First-principles data

According to HSE, FrKNaSb (P-3m1) has a lattice parameter a of 5.661 angstrom, a unit-cell parameter c of 12.77 angstrom, a crystal density of 3.813 g/cm³ and a mean nearest-neighbor separation of 3.536 angstrom.